Simulation summary

formula & space group & case & method & remark & result \\
\hline
CH3CHCHC(CH3)O* → CH3CCHC(CH3)O* + H* on Co/Si-terminated CoSi2(110) & - & - & RPBE//rev-vdW-DF2 & - & barrier height from the adsorbed reactant to the transition state 0.99 eV; ETS − E(gas-phase reactant) 0.28 eV \\
gas-phase ligand exchange MoO2(acac)2 + SiH2Cl2 → MoO2(acac)Cl + SiH2ClOC(CH3)(CHC(CH3)(O)) & - & acac: acetylacetonate & transition-state theory with Eckart tunneling on ωB97M-V//ωB97X-D3(BJ) & not checked against measurements; part of the path wasn't followed, so the barrier may be higher & log10 of the per-collision reaction probability at 100 °C in the high-pressure limit -18.4; log10 of the per-collision reaction probability at 200 °C in the high-pressure limit -15.9; log10 of the per-collision reaction probability at 300 °C in the high-pressure limit -14.3; log10 of the per-collision reaction probability at 400 °C in the high-pressure limit -13.1 \\
amorphous Ga-Zn oxide (Ga:Zn = 1:1) & - & Zn atom (bonded to 4 O; 3.15 Å from the defect) at interstitial H (charge -1; as H on metal; nearest metals Zn at 1.7 Å, Ga at 1.8 Å, Zn at 3.1 Å, Zn at 3.2 Å and Ga at 3.2 Å) & LAK on r2SCAN geometries & such values missed their lab check; a learned potential made the glass; usually not the lowest form at this charge; the sign means little, as η is near 1 & ⁶⁷Zn quadrupolar coupling constant C_Q 25.1 MHz \\
near-interface H_i at the GaAs(001)/pseudomorphic Al0.25Ga0.75As interface & - & 2.8 Å into the Al0.25Ga0.75As from interface 1, bonded to 1 As + 1 Ga at charge +1, bonded to 1 Al at charge -1, Fermi level at the VBM of GaAs, against H2 molecules & DFT-r2SCAN & one site in one model; its depth differs with its charge; not checked against measurements & ΔEf, charge state +1 0.99 eV \\
bare h-La2O3(0001) & - & C atom (in C4F3; bonded to 2 C and F) of reacted hexafluorobutadiene (split into 3 × F (on La) and C4F3 (on La and O)), areal coverage of 0.83 per square nanometer & r2SCAN ΔSCF on r2SCAN+rVV10 geometries & not checked against measurements; other products may be lower & initial-state part of the C 1s shift (relative to C bonded to 2 C and F in gaseous C4F6) -0.36 eV \\
alpha-quartz SiO2 & P3_221, #154 & Cu_i-S_O pair, charge 0, spin 1/2, about C1 symmetry, nucleus: O with 2 Si at 1.61 to 1.63 Å, 3.4 Å from the atom with the most spin & DFT-HSE06 & this charge is never the stable one & principal component of A(¹⁷O) with the smallest absolute value -8.28 MHz; ¹⁷O principal hyperfine coupling constant (middle by magnitude) -8.50 MHz; ¹⁷O principal hyperfine coupling constant (largest in magnitude) -16.7 MHz; core contribution to the ¹⁷O Fermi contact term 1.82 MHz \\
In2O3 (amorphous) & - & In atom (bonded to 6 O; 3.47 Å from the defect) at an O vacancy holding one H (charge +1; as H on metal; the missing O was bonded to 4 In; nearest metals In at 2.0 Å, In at 2.1 Å, In at 2.2 Å, In at 2.9 Å and In at 3.5 Å) & LAK on r2SCAN geometries & such values missed their lab check, which had only other elements; a learned potential made the glass & C_Q (e²qQ/h) of ¹¹⁵In 313 MHz \\
gas-phase reaction TaBr4Cl + HCl → TaBr3Cl2 + HBr & - & - & transition-state theory with Eckart tunneling on ωB97M-V//ωB97X-D3(BJ) & this method missed its lab check on rates & log10 of the high-pressure-limit rate constant (cm³ molecule⁻¹ s⁻¹) at 100 °C -16.1; log10 of the high-pressure-limit rate constant (cm³ molecule⁻¹ s⁻¹) at 200 °C -15.5; log10 of the high-pressure-limit rate constant (cm³ molecule⁻¹ s⁻¹) at 300 °C -15.0; log10 of the high-pressure-limit rate constant (cm³ molecule⁻¹ s⁻¹) at 400 °C -14.7 \\
isolated slab with 3 metal-atom layers built from bulk P21/c HfO2 in the (-111) orientation & - & double-sided H2O adsorption, 4 per side per 44 Å² cell & HSE06 on r2SCAN+rVV10 geometries & this method missed its lab check; some molecules are loosely bound and turn easily; sensitive to the arrangement of H; the k-mesh can miss a band edge & ionisation energy I from bulk Ev (mean of top and bottom faces) 6.20 eV \\
YAG (Al5Y3O12) & Ia-3d, #230 & Cr_Y & DFT-HSE06 & this method missed its lab check & lowest value of q among the stable charge states -1 e \\
bare RuO2(110) & - & ordered monolayer of the phosphonic acid C4H11O3P (R-PO(OH)2 → RPO3H* + H*, R = butyl, H* on a surface anion) & optB88-vdW on rev-vdW-DF2 geometries & not checked against measurements; r2SCAN+rVV10's magnetism here may be an artefact; a small difference, which magnifies errors; at one density or more, a proton has passed between the heads, so the equation gives their average form; at one density or more, without spin, though the layer may be magnetic & grafting energy per additional molecule between grafting densities of 2.55 and 3.40 nm⁻² (negative = favourable) -1.9 eV \\
HCOOH adsorbed on Mo(110) precovered with 1.8 CH2CHCHCH2 per nm² & - & 1.12 nm² cell & rev-vdW-DF2 & the layer has a lower arrangement that the search missed & d_min(O–Mo), adsorbate O to surface Mo 2.18 angstrom; d_min(C–Mo), adsorbate C to surface Mo 2.21 angstrom; d_max(O-C) within the adsorbate 1.49 angstrom; C-H bond length of the adsorbed species 1.11 angstrom; O-H bond length of the adsorbed species 0.98 angstrom \\
the reaction PF3* → PF2* + F* on Al-terminated Ni2Al3(10-11) & - & - & optB88-vdW//rev-vdW-DF2 & not checked against measurements; an adsorbate has partly split & surface reaction energy ΔE, each adsorbate in its own cell -0.78 eV \\
W on Si's site near the interface of SiO2 on Si(001) (model 3) & - & at a depth of 1.4 Å in amorphous SiO2 from interface 2, 4-fold coordinated by O & TASK & one site in one model; one charge is only metastable; includes a wider rearrangement of the stack; the same calculation in HSE06 missed its lab check & thermodynamic transition level ε(0/-1) relative to the Si valence band maximum 1.37 eV \\
the reaction Al(dmap)(CH3)2* → Al(dmap)(CH3)* + CH3* on Al/Cu-terminated η2-CuAl(001) (axes b < c < a) & - & dmap: 1-dimethylamino-2-propoxide & harmonic transition-state theory on rev-vdW-DF2 & this method missed its lab check on barriers & log10 of the rate constant of the forward reaction in s⁻¹ at 200 °C 8.5; log10 of the rate constant of the forward reaction in s⁻¹ at 300 °C 9.3; log10 of the rate constant of the forward reaction in s⁻¹ at 400 °C 9.9; log10 of the reverse reaction rate per site in s⁻¹ at unit coverages and 300 °C 6.2; log10 of the reaction probability per incident gas molecule at 300 °C 0.0 \\
otherwise passivated Si(001)-(2×1):H surface & - & reaction C3H7* → H* + C3H6(g) (β-hydride elimination; the group's β H atom goes to the Si atom that bore the alkyl) at the two atoms of one dimer (Si-C3H7 and Si-H), periodic cell with a 2.36 nm² cross section & HSE06-D3(BJ)//r2SCAN+rVV10 & its k-points omit Γ, so the gap may be too wide & lowest unoccupied energy level of the product slab with respect to vacuum, without any gaseous by-product -3.22 eV \\